Calculated properties

[CCSD(T)//ωB97X-D3(BJ)] dissociative electron capture by gaseous WF2Cl2 to give WFCl2⁻ and atomic fluorine (remark: not checked against measurements; a ground state's spin is unsure): 0 K thermochemical limit for the reaction = 3.42 eV
[r2SCAN] vacancy-compensated Al-doped Pca2₁ ZrO2, Al on 6.25% of cation sites and vacancies on 1.56% of O sites, (001) film at 0% biaxial strain, one quasi-random Zr30Al2O63 cell (remark: not checked against measurements): a-axis length = 5.276 Å, b = 5.054 Å, c-axis lattice constant = 5.082 Å
[PBE0-D3(BJ)//ωB97X-D3(BJ)] gas-phase dissociative ionization e⁻ + Ru(allyl)Cl(CO) → Ru(allyl)(CO) + Cl⁺ + 2 e⁻ (remark: not checked against measurements): 0 K thermochemical limit for the reaction = 16.94 eV
[rev-vdW-DF2] EtI adsorbed on bare β-Mo2N(001), coverage 0.69 per nm², intact (remark: the surface is metastable, as it has a lower form; at best metastable, as a reacted form is lower in r2SCAN+rVV10): shortest bond length between an I atom of the adsorbate and an Mo atom of the surface = 2.87 Å
[r2SCAN+rVV10] Ge(100)-(2×1):H with one H bonded to each Ge of every dimer, gain peak (mostly the rock of CH3 bonded to N; the 2nd highest in wavenumber of 3 such) in the infrared difference spectrum (after less before, reacting groups only, field normal to the surface, 20 cm-1 line width) of the step Ge-H* + Hf(NMe2)4 → Ge-Hf(NMe2)3* + HNMe2, 1.3 nm² cell (remark: the product may have lower forms): harmonic wavenumber = 1150 cm-1
[HSE06] monoclinic hafnia, complex of a N substitutional on O and interstitial H (N_O–H_i), on the O site with 4 Hf neighbours at a mean 2.20 Å, net spin 1 μB at charge -1 and 0 μB at charge -2, in a metastable form at charge -1 (remark: one charge is never the lowest (negative U); the pair isn't bound at some charges): generalised configuration coordinate offset ΔQ between the -1 and -2 charge states = 3.62 amu^½ Å, maximum atomic displacement between charge states -1 and -2 = 0.55 Å
[HISS] gallium(III) nitride (GaN), Si substitutional on N (SiN), net spin 0 μB at charge +5 and 1 μB at charge +4 (remark: it has rearranged away from the named sites; one charge is never the lowest (negative U); the same atoms are lower as another defect; an unsure charge correction; the carrier changes its orbital on the way; from an extrapolated curve; such barriers missed their lab check, and real ones can be far lower): height of the crossing point above the initial-state minimum in the configuration coordinate diagram, electron capture at q = +5 = 2.07 eV
[rev-vdW-DF2] elementary step NHNH* + * → NHN* + H* on Ru(10-11) (remark: not checked against measurements): ΔrE for separately adsorbed species = -0.14 eV
[r2SCAN+rVV10] bare NiSi(010), in the setting Pnma, whose b is the shortest axis, In atom (in CH3In; bonded to C, and to 2 Ni and 2 Si of the surface) of reacted InMe3 (split into CH3In (on Ni and Si) and 2 × CH3 (on Si)), coverage 0.89 per nm² (remark: the thin slab distorts; the surface is metastable, as it has a lower form; other products may be lower): indium–carbon bond length = 2.16 Å, smallest r(In–Ni) to a substrate atom = 2.62 Å, maximum In–Ni bond distance to the substrate = 2.77 Å, smallest r(In–Si) to a substrate atom = 2.70 Å, maximum In–Si bond distance to the substrate = 2.80 Å, perpendicular height above the outermost heavy atom of the adsorbate-free substrate = 1.8 Å
[ωB97M-V/SMD//B3LYP-D4] the aqueous cleavage of the Si-Cl bond of Si(OH)3-Cl by F⁻, 3 further explicit waters, etchant at 1 mol/L, associative path (remark: this method missed its lab check): relative Gibbs energy of the pre-reactive complex (25 °C, separated reactants as zero) = 6.2 kJ mol⁻¹, activation free energy from the separated reactants to the first transition state (Si–F bond formation) at 25 °C = 24.1 kJ mol⁻¹, relative Gibbs energy of the intermediate adduct (25 °C, separated reactants taken as zero) = -10.6 kJ mol⁻¹, ΔG‡(TS2) with respect to the separated reactants for Si–Cl bond scission at 25 °C = -8.3 kJ mol⁻¹, product-complex free energy at 25 °C, referenced to the free reactants = -73.1 kJ mol⁻¹
[RPBE//r2SCAN+rVV10] otherwise clean (2×1)-Si(001) with a lone P atom right below the active site, reaction SiH2Cl* → SiH2* + Cl* (decomposition of an adsorbed fragment; the group's Cl moves to a surface Si atom that is three or more bonds from its site, and its Si atom bonds to a surface Si atom that is two bonds from its site) at the two atoms of one dimer (Si-SiH2Cl and Si-Cl), 2.36 nm² cell (remark: not checked against measurements; a state with two lone dangling bonds may have a lower, spin-polarized form; its electronic state is in doubt): reaction energy (ΔE_rxn) = -0.54 eV
[LAK on r2SCAN geometries] a-InGaZnO4 obtained at a quenching rate of 270 K ps⁻¹, O atom (bonded to 1 In, 1 Ga and 2 Zn; 3.97 Å from the defect) at an O vacancy holding one H (charge -1; as H on metal; the missing O was bonded to 1 In, 1 Ga and 2 Zn; nearest metals Zn at 1.7 Å, Zn at 1.8 Å, Ga at 1.8 Å, In at 2.6 Å and Zn at 3.3 Å) (remark: such values missed their lab check; a learned potential made the glass; it may ionize in a larger cell; metals trap two of the electrons, and in HSE06 such forms are almost never as stable as charge +1): ¹⁷O QCC (C_Q) = 2.73 MHz
[r2SCAN] amorphous indium-gallium oxide (1:5 In:Ga), O atom (of a hydroxyl; neighbours Ga at 1.94 Å (which has 5 O), Ga at 2.16 Å (5 O); H at 0.978 Å; 0.98 Å from the defect) at interstitial H (charge -1; as a hydroxyl; nearest metals Ga at 2.6 Å, Ga at 2.6 Å, Ga at 2.7 Å, Ga at 2.8 Å and Ga at 2.8 Å) (remark: such values missed their lab check; a learned potential made the glass; metals trap two of the electrons, and in HSE06 such forms are almost never as stable as charge +1; includes a lasting rearrangement of the glass): ¹⁷O QCC (C_Q) = -4.86 MHz, quadrupolar asymmetry parameter ηQ = 0.74
[BEEF-vdW on rescaled rev-vdW-DF2 geometries] Mo_Co in CoSi2(111) (Si-terminated, site depth 3.8 Å) (remark: the same calculation in rev-vdW-DF2 missed its lab check on pure metals; the thin clean slab is slightly more stable with its upper planes slid; a whole plane shifted sideways, so it may depend on the slab's size): substitution energy of Mo for Co relative to solid Mo and ferromagnetic bulk Co = 2.11 eV
[ωB97X-D3(BJ)] gaseous ScCl3(NH3)⁻, doublet, anion of: amminetrichloroscandium: Hirshfeld spin population on coordinated ammonia = 0.05
[r2SCAN ΔSCF] alpha-calcium fluoride, calcium–fluorine divacancy (VCa–VF), charge -1, atom: Ca with 7 F at 2.22 to 2.35 Å, 2.5 Å from the defect (remark: such values missed their lab check, which had only other elements): Ca 2p binding energy shift with respect to the pristine bulk = -0.46 eV, initial-state contribution to the Ca 2p core-level shift relative to the perfect crystal = -0.45 eV, final-state term of the Ca 2p CLS (referenced to the defect-free bulk) = -0.01 eV